Simulation summary

* Al5NiCoRu3 [P4mm]: hybrid DFT (HSE06) near-Fermi-level density of states (DOS, window half-width ≈ 0.2 eV) 0.289 states/eV per atom
* TiNi5 [F-43m]: DFT (r2SCAN) near-Fermi-level density of states (DOS, window half-width ≈ 0.2 eV) 1.038 states/eV per atom
* Ta2CdBr6 [C2/m]: rev-vdW-DF2 near-Fermi-level density of states (DOS, window half-width ≈ 0.2 eV) 0.357 states/eV per atom
* Ir3Se4 [R-3m]: rev-vdW-DF2 near-Fermi-level density of states (DOS, window half-width ≈ 0.2 eV) 0.783 states/eV per atom
* Cr2Hf3C2N3 [I4mm]: MS1 near-Fermi-level density of states (DOS, window half-width ≈ 0.2 eV) 0.185 states/eV per atom, spin polarization near the Fermi level 19.33 %, max. atomic spin moment ms 2.832 Bohr magnetons
* SnAuCu [I4/mmm]: DFT (LDA) near-Fermi-level density of states (DOS, window half-width ≈ 0.2 eV) 0.302 states/eV per atom
* V3Ti3C4 [P3m1]: HSE03 near-Fermi-level density of states (DOS, window half-width ≈ 0.2 eV) 0.342 states/eV per atom, spin polarization near the Fermi level 9.61 %, max. atomic spin moment ms 0.927 Bohr magnetons
* MgLaCu [C2/m], at 2 GPa: BEEF-vdW near-Fermi-level density of states (DOS, window half-width ≈ 0.2 eV) 0.937 states/eV per atom
* MoSiO2 [P3m1]: DFT (LDA) near-Fermi-level density of states (DOS, window half-width ≈ 0.2 eV) 0.341 states/eV per atom, average Fermi velocity 5.563 10⁵ m/s
* Ni2Cu4Ti2B [I4/mmm]: DFT (PBEsol) near-Fermi-level density of states (DOS, window half-width ≈ 0.2 eV) 1.148 states/eV per atom
* Cr5Ta3 [Cmmm], uniaxially strained by +3% along [010]: OFR2 near-Fermi-level density of states (DOS, window half-width ≈ 0.2 eV) 0.688 states/eV per atom, strain energy 7.150 meV atom⁻¹, uniaxial tensile stress (negative in compression) 5.767 GPa
* Al3CuCo2 [P4/mmm], under biaxial strain of +1.5% in the (100) plane, other dimensions fixed: DFT (PBEsol) near-Fermi-level density of states (DOS, window half-width ≈ 0.2 eV) 0.434 states/eV per atom, strain energy 6.087 meV atom⁻¹, mean in-plane normal stress in the tension-positive convention 5.252 GPa
* Pd3Ni3Co2 [P2/m], uniaxially strained by +2% along [010]: DFT (r2SCAN) near-Fermi-level density of states (DOS, window half-width ≈ 0.2 eV) 0.993 states/eV per atom, spin polarization near the Fermi level -72.86 %, max. atomic spin moment ms 2.052 Bohr magnetons
* ordered W1.5Mo0.5TaAl [Pm]: AM05 near-Fermi-level density of states (DOS, window half-width ≈ 0.2 eV) 0.546 states/eV per atom
* HgCoTi4 [P4/mmm]: WC near-Fermi-level density of states (DOS, window half-width ≈ 0.2 eV) 0.710 states/eV per atom, spin polarization near the Fermi level -1.21 %, max. atomic spin moment ms 0.489 Bohr magnetons, MAE (positive for easy axis) 0.000 meV atom⁻¹, E_MCA/V (easy axis positive) -0.004 MJ/m³, mL (most magnetic element) 0.019 Bohr magnetons
* Cu3Ni4 [I4/mmm], (001) plane strained biaxially by +0.75%: hybrid DFT (HSE06) near-Fermi-level density of states (DOS, window half-width ≈ 0.2 eV) 0.368 states/eV per atom, spin polarization near the Fermi level -47.71 %, max. atomic spin moment ms 0.931 Bohr magnetons
* LaPt3B [P4mm]: TM near-Fermi-level density of states (DOS, window half-width ≈ 0.2 eV) 0.133 states/eV per atom
* SnInCu2 [Pmmn], orthorhombic Pmmn starting cell: hybrid DFT (HSE06) near-Fermi-level density of states (DOS, window half-width ≈ 0.2 eV) 0.288 states/eV per atom
* Zn2Os4HfGe [P4/mmm]: LDA (VWN) near-Fermi-level density of states (DOS, window half-width ≈ 0.2 eV) 0.836 states/eV per atom
* InMo4Ti [F-43m], at the lattice parameters of TiFe4In: DFT (r2SCAN) near-Fermi-level density of states (DOS, window half-width ≈ 0.2 eV) 0.676 states/eV per atom, Hill shear modulus 128.9 GPa, aggregate Young's modulus Y (VRH) 351.6 GPa, elastic constant C11 568.3 GPa, elastic constant C12 359.7 GPa, elastic constant C44 148.6 GPa
* SiSn [Pm-3m]: DFT (r2SCAN) near-Fermi-level density of states (DOS, window half-width ≈ 0.2 eV) 0.514 states/eV per atom, average Fermi velocity 14.12 10⁵ m/s, energy relative to the P3m1 phase 528.5 meV atom⁻¹
* Mn2FeCoNi2 [P3m1], +4.5% shear strain between [11-20] and [1-100]: DFT (LDA) near-Fermi-level density of states (DOS, window half-width ≈ 0.2 eV) 1.577 states/eV per atom, spin polarization near the Fermi level -21.70 %, max. atomic spin moment ms 2.969 Bohr magnetons
* Ta3Ru [Pm-3n]: hybrid DFT (HSE06) near-Fermi-level density of states (DOS, window half-width ≈ 0.2 eV) 0.470 states/eV per atom
* In2AlP3 [C2/m], +2.25% biaxial strain in the (001) plane: hybrid DFT (HSE06) near-Fermi-level density of states (DOS, window half-width ≈ 0.2 eV) 0.250 states/eV per atom
* Gd2Rh3Al [R-3m], at 7.5 GPa: PBEsol+U+SOC near-Fermi-level density of states (DOS, window half-width ≈ 0.2 eV) 0.426 states/eV per atom, max. atomic spin moment ms 6.892 Bohr magnetons, largest orbital moment magnitude on any atom 0.008 Bohr magnetons
* Ru4TiGe3 [I4/mmm]: DFT (PBEsol) near-Fermi-level density of states (DOS, window half-width ≈ 0.2 eV) 0.135 states/eV per atom, Hill shear modulus 86.03 GPa, aggregate Young's modulus Y (VRH) 230.8 GPa, elastic constant C11 368.6 GPa, elastic constant C12 206.4 GPa, elastic constant C13 153.4 GPa
* Al2Ni2LaMg [P-3m1]: DFT (PBEsol) near-Fermi-level density of states (DOS, window half-width ≈ 0.2 eV) 0.687 states/eV per atom
* WRuCu [I4mm], +2% biaxial strain in the (110) plane: rMS-RPBEl near-Fermi-level density of states (DOS, window half-width ≈ 0.2 eV) 0.883 states/eV per atom, average Fermi velocity 2.159 10⁵ m/s
* Pd2BaSb2 [I4/mmm], uniaxially strained by +3.6% along [100]: hybrid DFT (HSE06) near-Fermi-level density of states (DOS, window half-width ≈ 0.2 eV) 0.359 states/eV per atom
* Sn2ZnNiU2 [P-6m2], (0001) plane strained biaxially by +1%: vdW-DF-cx near-Fermi-level density of states (DOS, window half-width ≈ 0.2 eV) 1.384 states/eV per atom, spin polarization near the Fermi level 29.15 %, max. atomic spin moment ms 2.347 Bohr magnetons
* In3S4 [C2/m]: DFT (r2SCAN) near-Fermi-level density of states (DOS, window half-width ≈ 0.2 eV) 0.159 states/eV per atom, energy relative to the Fd-3m phase 5.95 meV atom⁻¹
* Cu2Al2IrCo [C2/m]: DFT (r2SCAN) (remark: doubtful: the cells may differ in a second way, such as a distortion that only some of them made, so their differences needn't come from the stated change) near-Fermi-level density of states (DOS, window half-width ≈ 0.2 eV) 0.467 states/eV per atom